Simulation summary

DFT (PBEsol) run on Cs5Nb2S4Cl9 (Immm), zirconium replacing niobium, substituted fraction x = 1/4 finished: total spin magnetic moment of the cell = 1 Bohr magnetons, largest atomic spin magnetic moment = 0.468 Bohr magnetons
TASK run on NaH3N2C2O3 (P21/m), arsenic replacing oxygen (site 1 of 3), substituted fraction x = 1/12 finished: total spin magnetic moment of the cell = 1 Bohr magnetons, largest atomic spin magnetic moment = 0.477 Bohr magnetons
DFT (PBEsol) run on Ti2GeO6 (P42/mnm), bismuth replacing titanium, substituted fraction x = 1/8 (remark: doubtful) finished: total spin magnetic moment of the cell = 0.333 Bohr magnetons, largest atomic spin magnetic moment = 0.059 Bohr magnetons
mBEEF run on CaInAlF6 (P312), lanthanum replacing calcium, substituted fraction x = 1/6 finished: total spin magnetic moment of the cell = 1.001 Bohr magnetons, largest atomic spin magnetic moment = 0.208 Bohr magnetons
r2SCAN meta-GGA run on wurtzite aluminum nitride (P63mc), vanadium replacing aluminum, substituted fraction x = 1/36 finished: total spin magnetic moment of the cell = 2 Bohr magnetons, largest atomic spin magnetic moment = 1.574 Bohr magnetons
r²SCAN+rVV10 run on CrHfCN (Cm), neutral carbon vacancy, calculated in a cell of 32 atoms (remark: doubtful) finished: total spin magnetic moment of the cell = 0.250 Bohr magnetons, largest atomic spin magnetic moment = 2.671 Bohr magnetons
r2SCAN meta-GGA run on AgCu2VSe4 (P-42m), neutral silver antisite on the vanadium site, calculated in a cell of 32 atoms (remark: doubtful: the moment doesn't fit the electron count, so bands are partly filled on this k-mesh) finished: total spin magnetic moment of the cell = 3.223 Bohr magnetons, largest atomic spin magnetic moment = 0.298 Bohr magnetons
r²SCAN+rVV10 run on lithium thioantimonate (I-42m), tungsten replacing antimony, substituted fraction x = 1/8 finished: total spin magnetic moment of the cell = 1 Bohr magnetons, largest atomic spin magnetic moment = 0.525 Bohr magnetons
r2SCAN meta-GGA run on uranium oxytelluride (P4/nmm), neutral tellurium vacancy, calculated in a cell of 24 atoms finished: total spin magnetic moment of the cell = 18 Bohr magnetons, largest atomic spin magnetic moment = 2.280 Bohr magnetons
TASK run on zirconia (Pca21), antimony replacing zirconium, substituted fraction x = 1/16 finished: total spin magnetic moment of the cell = 0.995 Bohr magnetons, largest atomic spin magnetic moment = 0.327 Bohr magnetons
r2SCAN meta-GGA run on TiFeIrGa (F-43m), platinum replacing iridium, substituted fraction x = 1/8 (remark: doubtful) finished: total spin magnetic moment of the cell = 1.087 Bohr magnetons, largest atomic spin magnetic moment = 1.107 Bohr magnetons
DFT (PBEsol) run on ScAl2N3 (I-4m2), Sn substituting for Al, 1 in 10 (remark: doubtful) finished: total spin magnetic moment of the cell = 0.220 Bohr magnetons, largest atomic spin magnetic moment = 0.011 Bohr magnetons
r²SCAN-L run on Ba3CaFe2O9 (P-3m1), neutral calcium antisite on the barium site (site 1 of 2), calculated in a cell of 30 atoms finished: total spin magnetic moment of the cell = 0.000 Bohr magnetons, largest atomic spin magnetic moment = 2.243 Bohr magnetons
BEEF-vdW run on Ga2S2Te (I41md), antimony replacing tellurium, substituted fraction x = 1/8 finished: total spin magnetic moment of the cell = 0.999 Bohr magnetons, largest atomic spin magnetic moment = 0.314 Bohr magnetons
r2SCAN meta-GGA run on rock-salt SnTe (Fm-3m), Rh substituting for Sn, 1 in 16 (remark: doubtful) finished: total spin magnetic moment of the cell = 0.999 Bohr magnetons
HISS run on RuIr3Co3 (P63/m), neutral Ir vacancy, 28-atom cell (remark: doubtful) finished: total spin magnetic moment of the cell = 41.5 Bohr magnetons
r2SCAN meta-GGA run on cinnabar-type CdTe (P3121), Mn substituting for Cd, 1 in 12 finished: total spin magnetic moment of the cell = 5 Bohr magnetons, largest atomic spin magnetic moment = 4.551 Bohr magnetons
HSEsol run on Ru2Co5Ni3 (P3m1), iron replacing cobalt (next to 9 Co and 3 Ru), 20% Fe substitution (remark: doubtful) finished: total spin magnetic moment of the cell = 14.28 Bohr magnetons
HSE06 hybrid DFT run on FeNb2S6, phosphorus replacing sulfur (site 1 of 3) in a sheet, substituted fraction x = 1/18 (remark: doubtful: the cell's symmetry or starting geometry may have kept it from a lower structure) finished: total spin magnetic moment of the cell = 7.996 Bohr magnetons, largest atomic spin magnetic moment = 2.960 Bohr magnetons
r2SCAN meta-GGA run on AgNCO (Cmcm), Cr substituting for Ag, 25% Cr (remark: doubtful: the moment doesn't fit the electron count, so bands are partly filled on this k-mesh) finished: total spin magnetic moment of the cell = 4.075 Bohr magnetons, largest atomic spin magnetic moment = 3.743 Bohr magnetons
r²SCAN+rVV10 run on TlSnGaF6 (P3), antimony replacing tin, substituted fraction x = 1/6 finished: total spin magnetic moment of the cell = 1 Bohr magnetons, largest atomic spin magnetic moment = 0.233 Bohr magnetons
r²SCAN+D3(BJ)-ATM run on Cs5Br3I2 (C2/m), neutral I interstitial, 30-atom cell finished: total spin magnetic moment of the cell = 1 Bohr magnetons, largest atomic spin magnetic moment = 0.443 Bohr magnetons
DFT (PBEsol) run on rock-salt KCl (Fm-3m), neutral K vacancy, 32-atom cell finished: total spin magnetic moment of the cell = 0.992 Bohr magnetons, largest atomic spin magnetic moment = 0.085 Bohr magnetons
r2SCAN meta-GGA run on 6H-Ba3SrTa2O9, chlorine replacing oxygen (5-fold site), substituted fraction x = 1/18 finished: total spin magnetic moment of the cell = 1 Bohr magnetons, largest atomic spin magnetic moment = 0.180 Bohr magnetons